## adsorbate-free Mo(110) surface, ordered monolayer of the carboxylic acid C12H24O2 (R-COOH → RCOO* + ½ H2, R = undecyl), surface density 4.77 molecules per nm², 1 in each cell
rev-vdW-DF2 results
remark: this kind of calculation missed its lab check; such tilts were far too large; a carboxylate has bent over, and binds through its carbon too
cant angle of the chains from the surface normal: 35 deg

## adsorbate-free Cu(111) surface, ordered monolayer of the thiol C12H23F3S (R-SH → RS* + ½ H2, R = 12,12,12-trifluorododecyl), surface density 4.55 molecules per nm², 1 in each cell
rev-vdW-DF2 results
remark: this kind of calculation missed its lab check; without the metal adatoms that real thiolates bind; such tilts were far too large
cant angle of the chains from the surface normal: 38 deg

## bare monoclinic HfO2(-111), ordered monolayer of the sulfonic acid C8H18O3S (R-SO3H → RSO3* + H*, R = octyl, H* on a surface anion), 2.29 molecules per nm², 1 per cell
rev-vdW-DF2 results
remark: this kind of calculation missed its lab check; such tilts were far too large
cant angle of the chains from the surface normal: 68 deg

## bare Ru(0001), ordered monolayer of the alcohol C12H26O (R-OH → RO* + ½ H2, R = dodecyl), 5.29 molecules per nm², 1 per cell
rev-vdW-DF2 results
remark: this kind of calculation missed its lab check; such tilts were far too large
cant angle of the chains from the surface normal: 7 deg

## adsorbate-free W(110) surface, ordered monolayer of the alcohol C12H26O (R-OH → RO* + ½ H2, R = dodecyl), surface density 4.72 molecules per nm², 1 in each cell
rev-vdW-DF2 results
remark: this kind of calculation missed its lab check; such tilts were far too large
cant angle of the chains from the surface normal: 34 deg